{"formula": "MgZnSSe", "sg": "Pmm2", "case": "+1% biaxial strain in the (001) plane", "xc": "DFT-PBEsol", "calculated smallest direct gap [eV]": 1.959}
{"formula": "YGaCO", "sg": "R-3m", "xc": "DFT-PBEsol", "calculated smallest direct gap [eV]": 1.698}
{"formula": "In3GaSe3S", "sg": "Cm", "case": "ε = +1.5% along [001], all other strain components zero", "xc": "r²SCAN+rVV10", "calculated smallest direct gap [eV]": 0.852}
{"formula": "Mg2Zn3SSe4", "sg": "R3m", "xc": "DFT-HSE06", "calculated smallest direct gap [eV]": 2.782}
{"formula": "Rb2Na2HgP2", "sg": "R-3m", "xc": "DFT-HSE06", "calculated smallest direct gap [eV]": 1.509}
{"formula": "YVO4", "sg": "Cmcm", "xc": "DFT-HSE06", "calculated smallest direct gap [eV]": 4.867, "experiment": "YVO4 (I41/amd): band gap 3.7 eV (host lattice of activated phosphor)"}
{"formula": "Y3Sc2InN6", "sg": "C2/m", "case": "uniaxially strained by +1.2% along [010]", "xc": "TPSSh", "calculated smallest direct gap [eV]": 1.359}
{"formula": "TiSSe", "sg": "Pnma", "case": "in the ZrSSe lattice", "xc": "evGW@r²SCAN", "calculated smallest direct gap [eV]": 1.593}